DFT results

Nb₃Si₂ (No. 127) by r2SCAN+D3(BJ)-ATM => near-Fermi-level density of states (DOS, window half-width ≈ 0.4 eV) 0.537 states/eV per atom
Au5Ag4In6 (Cm) by DFT (PBEsol) => near-Fermi-level density of states (DOS, window half-width ≈ 0.4 eV) 0.357 states/eV per atom
Co₈N (No. 225), C-on-N substitution (C(N)), 1 in every 4 substituted by DFT (PBEsol) => near-Fermi-level density of states (DOS, window half-width ≈ 0.4 eV) 1.059 states/eV per atom, spin polarisation of the electronic states near the Fermi level -51.51 %, total spin moment per cell 43.37 μB, maximum spin magnetic moment on a single atom 1.897 μB
Hf2TiSi2 (P4/mbm) by SCAN+rVV10 => near-Fermi-level density of states (DOS, window half-width ≈ 0.4 eV) 0.747 states/eV per atom
Sr8BiSb5 (I-4), neutral Bi-on-Sb antisite (site 1 of 2), 28-atom cell by OFR2 => near-Fermi-level density of states (DOS, window half-width ≈ 0.4 eV) 0.765 states/eV per atom
Zr₂Ti₃NbN₆ (No. 156), neutral Ti on the Nb site (Ti(Nb)), supercell of 48 atoms by MS0 (remark: doubtful: the cells may differ in a second way, such as a distortion that only some of them made, so their differences needn't come from the stated change) => near-Fermi-level density of states (DOS, window half-width ≈ 0.4 eV) 0.376 states/eV per atom
CaMg₂La (No. 225), neutral Mg on the Ca site (Mg(Ca)), supercell of 32 atoms by DFT (r2SCAN) => near-Fermi-level density of states (DOS, window half-width ≈ 0.4 eV) 0.791 states/eV per atom
SrPdIn (Pnma), Cd substituting for Pd, 1 in 8 by r2SCAN+SOC => near-Fermi-level density of states (DOS, window half-width ≈ 0.4 eV) 0.477 states/eV per atom
Al₃GaN₂PSb (No. 38) by DFT (PBEsol) => near-Fermi-level density of states (DOS, window half-width ≈ 0.4 eV) 0.195 states/eV per atom, formation energy referenced to the Amm2 phases of Ga₄N₂PSb and Al₄N₂PSb -1.167 meV per atom
CrAl5 (C2/c), Mo substituting for Cr, 1 in 6 by vdW-DF-cx => near-Fermi-level density of states (DOS, window half-width ≈ 0.4 eV) 0.353 states/eV per atom
LaPtCu₄ (No. 216), neutral La monovacancy (V(La)), supercell of 24 atoms by DFT (PBEsol) => near-Fermi-level density of states (DOS, window half-width ≈ 0.4 eV) 0.407 states/eV per atom
La3Ru (Pnma), Fe substituting for Ru, 1 in 8 by AM05 => near-Fermi-level density of states (DOS, window half-width ≈ 0.4 eV) 1.141 states/eV per atom